Simulation summary

[DFT-r2SCAN] CaCN2 (R-3m, No. 166), neutral copper at an interstitial site (Cu_i), relative to the pure elements, supercell of 52 atoms: formation energy = 3.9 eV
[vdW-DF-cx] tetragonal rutile VO2 (remark: doubtful: it includes the strain energy of another functional's geometry): formation energy = -2.6 eV/atom; vs experiment: formation enthalpy -713 kJ/mol (tetragonal)
[DFT-r2SCAN] AlNbO4 (aluminum niobium oxide) (Cmc21, No. 36): density = 4.264 g/cm³, mean distance to the nearest neighbour = 1.826 Å, lattice constant a = 3.567 Å, lattice constant b = 16.15 Å, lattice constant c = 4.973 Å, mean distance from Nb to its 5 nearest neighbours = 1.950 Å
[PBE+D3(BJ)] Pt3TiSSe7 (P3m1, No. 156): largest spin moment on one atom = 0.166 μB
[PBE+D3(BJ)] AlIn3Ga4Sb8 (Cm): volume = 31 Å³/atom
[DFT-r2SCAN] ordered Hf0.5Zr0.5C (P4/mmm, No. 123), (110) slab, thickness t = 9.4 Å: surface energy = 1.8 J/m2
[HSE06@PBE] Bi2Sb2SeS3Te2, neutral sulfur-site vacancy (V_S) (site 1 of 3) in a sheet, 20 atoms per supercell (remark: doubtful): ionization energy = 5.2 eV
[DFT-PBE] La3YO6 (lanthanum yttrium oxide) (Pm, No. 6), neutral lanthanum-site vacancy (V_La) (site 3 of 3), 30 atoms per supercell: mean outward shift of the defect site's first shell of neighbours = 0.296 Å, largest shift of a host atom = 0.780 Å